Calculated properties

CoCp2 adsorbed on Ge(100)-(2×1), with one OH and one H on each dimer, and every OH on the same side of the row, non-dissociative adsorption, θ = 0.78 nm⁻² | RPBE-D3//r²SCAN+rVV10 (remark: not checked against measurements; the gap nearly closes, so it's sensitive to the cell and method) | adsorption energy, defined as E(adsorbate/surface) − E(surface) − E(free adsorbate) -0.67 eV
amorphous GeS2, reaction Ge-S + H2S → Ge-SH + H-S of one molecule with one Ge-S bond, at one 2.21 Å bond picked as typical, with the attacked Ge bonded to 4 S, and the leaving S to 2 Ge at an angle of 98° to the bond | r²SCAN+rVV10 (remark: a learned potential made the glass) | ZPE correction to the energy of the reactant complex (relative to the isolated molecule and pristine glass) 0.08 eV | ΔE_ZPE at the TS (vs. free gas + empty glass) -0.02 eV | zero-point vibrational energy correction to the reaction energy (isolated molecule and bare glass as reactants) 0.06 eV
In-Ga-Zn oxide (amorphous, 1:3:2 metal atomic ratio), Ga atom (bonded to 4 O; 3.17 Å from the defect) at interstitial H (charge +1; as a hydroxyl; nearest metals Ga at 2.4 Å, In at 2.6 Å, Ga at 2.7 Å, Zn at 2.9 Å and Ga at 3.2 Å) | LAK on r²SCAN geometries (remark: such values missed their lab check; a learned potential made the glass; the sign means little, as η is near 1) | nuclear quadrupole coupling constant C_Q of ⁷¹Ga -14.8 MHz
Si(100)-(2×1), with one H on each dimer atom, reaction Si-H* + Al(OMe)3 → Si-Al(OMe)2* + MeOH (ligand exchange on a hydrogen-ended surface), 1.18 nm² cell | transition-state theory on HSE06-D3(BJ)//r²SCAN+rVV10 with a ωB97M-V cluster correction (remark: not checked against measurements; the products lie above the transition state) | log10 of the rate constant (s⁻¹) for reaction from the adsorbed state at 100 °C -1.6 | log10 of the rate constant (s⁻¹) for reaction from the adsorbed state at 200 °C 1.5 | log10 of the rate constant (s⁻¹) for reaction from the adsorbed state at 300 °C 3.5 | log10 of the rate constant (s⁻¹) for reaction from the adsorbed state at 400 °C 4.9
uncovered Al(111) surface, reaction Cl* + AlMe2* → AlMe2Cl (ligand's removal by a reducing agent's fragment; following AlMe2Cl → AlMe2* + Cl*; the grafted Al is bonded to two Al of the surface), 1.10 nm² surface cell | r²SCAN+rVV10 (remark: not checked against measurements; no saddle was found) | reaction barrier referenced to the starting point of the path 0.00 eV | ΔE‡_overall, largest rise from any state to a subsequent one, desorption step included 0.92 eV
a-In2O3, nearest metal to an H on metal at an O vacancy holding one H (charge -1; with two electrons trapped on metals) | LAK ΔSCF on r²SCAN geometries (remark: not checked against measurements; a learned potential made the glass; most sites may ionize in a larger cell; some sites aren't minima in HSE06; some sites include a lasting rearrangement of the glass; most sites are probably less stable than at charge +1) | In 3d XPS BE shift variability between sites where the probed atom is In (1 SD, n = 9) 0.22 eV
m-HfO2, Ta–S complex (Ta(Hf)–S(O)), charge state -1, S = 1, O site with 3 Hf neighbors at 2.08 Å on average, approximate C1 symmetry | PBEsol on HSE06 geometries | N↑ − N↓ summed over all Hf atoms 0.35 electrons | N↑ − N↓ summed over all O atoms 0.55 electrons | N↑ − N↓ summed over all S atoms 0.07 electrons | N↑ − N↓ summed over all Ta atoms 1.03 electrons
atomic H adsorbed on Al/Rh-terminated RhAl(110) precovered with 7.9 H per nm², 1.01 nm² cell | r²SCAN+rVV10//rev-vdW-DF2 (remark: the same calculation in rev-vdW-DF2 missed its lab check on clean surfaces) | formation energy referenced to gas-phase H2 -0.15 eV | change in adsorbate binding energy from the clean surface (positive = weakened, negative = strengthened) 0.45 eV
AlRu (Pm-3m), Cu_Ru-C_i pair, CsCl prototype, 108-site supercell, pair distance 3.73 Å, 1 common host neighbour, C coordinated by 2 Al and 4 Ru | RPBE on rescaled r²SCAN geometries (remark: not checked against measurements) | binding energy Eb (positive values indicate an attractive interaction) -0.138 eV
Ag(111) (clean), band of the antisymmetric C-H stretch of CH3 bonded to N (4 modes per cell) at the reacting site after the step SiMe3(NMe2) → SiMe3* + NMe2*, cell area 1.2 nm² | r²SCAN+rVV10 (remark: not checked against measurements; the product may have lower forms) | IR intensity per cell with the field normal to the surface 27 km/mol
reaction Rh(cyclo[CH2CH2CHCHCH2CHCHCH])(EtCp)* → Rh(EtCp)* + cyclo[CH2CH2CHCHCH2CHCHCH]* on Rh(100) | RPBE//rev-vdW-DF2 (remark: a bond is so stretched that an adsorbate may be little more than its pieces; close to its periodic image, so may depend on the cell's size; the barrier may be far too high, as the path may not begin at the reactant's lowest pose; the path may not begin at the reactant's pose; DFT didn't follow the whole path; the saddle is mainly another motion than the bond's breaking) | activation barrier relative to the adsorbed reactant 1.07 eV
HfSi(210) surface reaction SiBr3Cl* → SiBr2Cl* + Br* (Si-terminated slab, cell edges b < c < a) | harmonic transition-state theory on r²SCAN+rVV10//rev-vdW-DF2 (remark: the same calculation in rev-vdW-DF2 missed its lab check on barriers) | lg(k_fwd/s⁻¹) at 200 °C 10.7 | lg(k_fwd/s⁻¹) at 300 °C 11.0 | lg(k_fwd/s⁻¹) at 400 °C 11.3 | log10 of the site-normalized backward rate constant in s⁻¹ at unit coverages, 300 °C -10.3 | log10 of the reactive sticking probability at 300 °C 0.0
Si40O70 model of amorphous SiOₓ with x = 1.75, one NH3 molecule, most stable location in one simulation box, center-to-nearest-atom distance in undisturbed glass: 2.69 Å, shortest contact: N···Si 2.46 Å | r²SCAN on r²SCAN+rVV10 geometries (remark: not checked against measurements; the glass is a bond-switching model) | incorporation energy relative to the isolated gas species (negative if bound) -0.47 eV
reaction Al(C2H5)(dmap)* → Al(dmap)* + C2H5* on Al-terminated NiAl(100), dmap: 1-dimethylamino-2-propoxide | rev-vdW-DF2 (remark: this method puts whole depositions too far uphill) | reaction energy at infinite separation of the adsorbed species -0.28 eV
Ru(0001) (clean surface), O atom (in C5O5W; bonded to C; one of 3 alike) of the adsorbed product of the step W(CO)6 → W(CO)5* + CO*, surface concentration Γ = 0.99 nm⁻² | PBEsol ΔSCF on r²SCAN+rVV10 geometries (remark: its lab check passed, but had no case like this; the product may have lower forms; a charge-transfer final state, so the main line may lie higher) | O 1s core-level binding energy (CLBE, Fermi-level reference, aligned to one measured peak) 532.49 eV
gaseous SnMe3(CH2tBu), name: trimethyl(neopentyl)tin | binary-encounter-Bethe (BEB) theory on G0W0 levels//ωB97X-D3(BJ) (remark: this method missed its lab check) | total electron-impact ionization cross section at the peak 29.1 Å²
hexagonal La2O3 (P-3m1), Zr on the La site (Zr(La)), charge 0, spin 1/2, about Cs symmetry, nucleus: O with 1 Zr at 2.15 Å and 3 La at 2.32 to 2.37 Å, 2.15 Å from the atom with the most spin | r²SCAN on HSE06 geometries (remark: this charge is never the stable one; in a test radical the isotropic part was over 25% off the all-electron value) | Fermi contact hyperfine coupling a_iso of ¹⁷O -8.80 MHz | ¹⁷O anisotropic HFCC A_aniso (A∥ = A_iso + 2A_aniso) -6.08 MHz
diamond(111), with one H on each top C atom, C atom (in C2H5Zn; bonded to 3 H and C) of the adsorbed product of the step C-H* + ZnEt2 → C-ZnEt* + C2H6, coverage 1.14 per nm² | HSE06 ΔSCF on r²SCAN+rVV10 geometries (remark: not checked against measurements; the product may have lower forms) | shift in C 1s core-electron binding energy from that of C bonded to 3 H and C in gas-phase ZnEt2 -1.30 eV
Ta self-diffusion along the Σ7 (321)[-111] symmetric tilt grain boundary in bcc Ta | RPBE (remark: the same calculation in r2SCAN missed its lab check) | V_Ta formation energy 1.38 eV
Fe (Im-3m), interstitial B (B(i)), ferromagnetic, energetically preferred site, B with 6 Fe neighbors | RPBE | B Bader charge -0.50 e | B Bader volume 7.5 Å^3 | B site moment, m(B) 0.16 μ_B | change in total magnetic moment relative to the perfect crystal -0.7 μ_B
wurtzite BeO (P63mc), B on Be's site next to Li on Be's site, in its lowest form at each charge | DFT (r2SCAN) (remark: not checked against measurements) | V_rel (q = 0) 1.7 Å^3 | dE_f/dε for biaxial strain in the (001) plane, tension positive, q = 0 -55 meV/% | dE_f/dε for uniaxial stress ∥ [100] (ε > 0 in tension, q = 0, min. over orientations) -35 meV/% | dE_f/dε for uniaxial stress ∥ [100] (ε > 0 in tension, q = 0, max. over orientations) -14 meV/%
orthorhombic (Pca2_1) Hf0.5Zr0.5O2(001) ferroelectric capacitor with Ti-terminated TiN(111) electrodes at zero bias, 8 cation planes thick, ordered alloy, rock-salt TiN strained to fit the film, single domain, polarization counted from cubic fluorite, with Ge in place of all the outermost cations at its top interface, polarized away from the top interface | HSE06 band edges on the r²SCAN+rVV10 line-up (remark: this method missed its lab check; an interface reacted; the film became distorted at an interface) | electron injection barrier at the electrode from which the polarization points away 2.78 eV | Φn (P pointing toward the interface) 0.91 eV | Φp (P pointing away from the interface) 3.02 eV | hole Schottky barrier height with polarization pointing toward the interface 4.89 eV
Mo(110)-supported Zn5 cluster, unreacted on the surface | RPBE (remark: the same calculation in r2SCAN+rVV10 missed its lab check) | flat-lying to heaped or upright conversion energy 0.78 eV
theta-Al2O3 (C2/m), Si–N complex (Si(Al)–N(O)), charge +1, spin 1/2, on the Al site with 4 O at a mean 1.77 Å and the O site with 3 Al at a mean 1.79 Å, about C1 symmetry, nucleus: O with 1 Si at 1.64 Å and 2 Al at 1.97 to 1.98 Å, 2.69 Å from the atom with the most spin | r²SCAN on HSE06 geometries (remark: the sign means little, as η is near 1) | quadrupolar coupling constant χ of oxygen-17 -3.76 MHz
the gas-phase ion-pair formation e⁻ + V(NHMe)4 → V(NHMe)3⁻ + NHMe⁺ (rearranged) + e⁻ | PBE0-D3(BJ)//ωB97X-D3(BJ) (remark: not checked against measurements) | thermodynamic energy threshold E_thr at 0 K 8.75 eV
dimerized (100) surface of Si0.5Ge0.5 with (2×1) periodicity and one hydrogen atom adsorbed on each dimer atom, C atom (in C9H21O3Ti; bonded to H, O and 2 C; one of 3 alike) of the adsorbed product of the step Si-H* + Ti(OiPr)4 → Si-Ti(OiPr)3* + iPrOH, surface concentration Γ = 0.82 nm⁻² | PBEsol ΔSCF on r²SCAN+rVV10 geometries (remark: its lab check passed, but had no case like this; one random arrangement of the alloy; the product may have lower forms) | EB(C 1s) (adsorbate-free surface E_vac = 0, calibrated to one experimental line) 291.36 eV
a Ge vacancy near the interface of pseudomorphic Si0.5Ge0.5 on Si(001), 7.7 Å into the Si0.5Ge0.5 from interface 1, at a site bonded to 3 Ge + 1 Si | hybrid DFT (HSE06) (remark: one site in one model; shallow levels aren't counted; a nearby site is lower; a lower state of another sort isn't counted; the defect moves or rebonds away from this site) | thermodynamically stable charge state for EF at the Si0.5Ge0.5 valence band maximum 0.00 e | most stable defect charge when the Fermi energy is at the bottom of the Si0.5Ge0.5 conduction band -2 e
GeO2 (amorphous), one N2 molecule, at one cell's bottleneck, in a ring of 7 Ge and 7 O atoms, centred 2.38 Å from the nearest atom of the undisturbed glass, closest contact N to O 2.70 Å, at the transition state | r²SCAN+rVV10 (remark: a learned potential made the glass) | guest harm. vib. freq. (highest, glass fixed) 2490 cm⁻¹ | harmonic vibrational frequency of the guest's 2nd highest mode with the glass atoms frozen 240 cm⁻¹ | ω_harm of the guest (3rd highest mode, fixed host) 220 cm⁻¹ | 4th highest harmonic frequency of the guest (host atoms fixed) 150 cm⁻¹ | 5th highest harmonic frequency of the guest (host atoms fixed) 90 cm⁻¹
dissociation of adsorbed MoO2Br2 into MoO2Br* and Br* on Si-terminated Mo5Si3(110) | harmonic transition-state theory on rev-vdW-DF2 (remark: this method missed its lab check on barriers; the barrier may be too low, as DFT didn't follow the whole path; it probably has a faster way to split) | lg(k_fwd/s⁻¹) at 200 °C 8.0 | lg(k_fwd/s⁻¹) at 300 °C 9.0 | lg(k_fwd/s⁻¹) at 400 °C 9.7 | log10 of the site-normalized backward rate constant in s⁻¹ at unit coverages, 300 °C 1.7 | log10 of the reactive sticking probability at 300 °C 0.0
gas-phase dissociation Ni(dmae)2 → Ni(dmae) + dmae, dmae: 2-dimethylaminoethoxo | B2GP-PLYP-D3(BJ)//ωB97X-D3(BJ) (remark: not checked against measurements; the double hybrid and the other functionals disagree; spin-contaminated; an electronic state is unsure) | ΔE_diss(0 K) 5.32 eV
a-Ga-Zn-O (cation ratio Ga:Zn = 1:5), O atom (bonded to 4 Zn; 3.51 Å from the defect) at interstitial H (charge -1; as a hydroxyl; nearest metals Ga at 2.2 Å, Ga at 2.5 Å, Zn at 2.6 Å, Zn at 2.6 Å and Zn at 2.9 Å) | DFT (r2SCAN) (remark: such values missed their lab check; a learned potential made the glass; it may ionize in a larger cell; metals trap two of the electrons, and in HSE06 such forms are almost never as stable as charge +1) | ¹⁷O quadrupolar coupling constant C_Q -2.99 MHz | asymmetry parameter η of the electric field gradient tensor 0.45
In-Ga-Zn oxide (amorphous, 10:1:1 metal atomic ratio), O atom (bonded to 3 In; to 4 In without the defect; 2.97 Å from the defect) at interstitial H (charge +1; as a hydroxyl; nearest metals In at 2.6 Å, In at 2.6 Å, Zn at 2.7 Å, In at 2.8 Å and In at 3.3 Å) | DFT (r2SCAN) (remark: not checked against measurements; a learned potential made the glass; without the cell's charged background, about 0.2 eV higher per unit of positive charge; with the core hole its sign may differ) | initial-state O 1s core-level shift (CLS) from the mean O binding energy in the defect-free film 0.19 eV | initial-state O 1s core-level shift (CLS) from the same atom's binding energy in the pristine structure -0.10 eV